Within r2SCAN+rVV10, a Br atom (bonded to Ti, and to Rh of the surface) of intact adsorbed TiBr4 on adsorbate-free Rh (111) facet (adsorbed at an areal density of 1.01/nm²) (remark: partly dissociated, with a bond stretched by over 18%) is found to have a length of the Br–Ti bond of 2.53 Å, a Br(adsorbate)-Rh(surface) bond distance of 2.56 Å and a vertical offset Δz from the highest non-H atom of the pre-adsorption surface of 2.7 Å.